Within r²SCAN, B2 Mo2 Os1 (Pnnm, orthorhombic) is found to have a magnetic moment of 0.00 μB/atom.
CuIn2Se3I (Cm) was studied in r²SCAN, where its magnetic moment equals 0.00 μB/atom.
As2 Ga2 Te5 (C2/m, monoclinic) was studied in r2SCAN+rVV10, where its magnetic moment equals 0.00 μB/atom.
Ti3GeC (Cmcm) was studied in r²SCAN, where its magnetic moment equals 0.00 μB/atom.
dihafnium selenide (P63/mmc, hexagonal) was studied in optB86b-vdW, where its magnetic moment equals 0.00 μB/atom.
tetragonal dichromium boride was studied in r²SCAN, where its magnetic moment equals 0.00 μB/atom.
CaHo2Zn3 (P4/mmm) was studied in r²SCAN (remark: 4f moments left out), where its magnetic moment equals 0.00 μB/atom.
Ca5VN5 (Pbcm) was studied in r²SCAN, where its magnetic moment equals 0.00 μB/atom.
Within r²SCAN, La2 N3 W1 (Immm, orthorhombic) is found to have a magnetic moment of 0.00 μB/atom.
Within r2SCAN+rVV10, Hg1 Se3 Zn2 (Cc, monoclinic) is found to have a magnetic moment of 0.00 μB/atom.
CuMgP2O7 (P21/c) was studied in r2SCAN+U, where its magnetic moment equals 0.00 μB/atom.
Within r2SCAN+rVV10, La3 S6 Sn1 (Cmc21, orthorhombic) is found to have a magnetic moment of 0.00 μB/atom.
BaGe5 (Imma) was studied in r²SCAN, where its magnetic moment equals 0.00 μB/atom.
Bi1 Sc3 Te2 (Immm, orthorhombic) was studied in r2SCAN+rVV10, where its magnetic moment equals 0.00 μB/atom.
Within r²SCAN, half-Heusler HfNiSn (F-43m) is found to have a magnetic moment of 0.00 μB/atom.
Within r²SCAN, Mg1 O4 Os1 (Cmmm, orthorhombic) is found to have a magnetic moment of 0.00 μB/atom.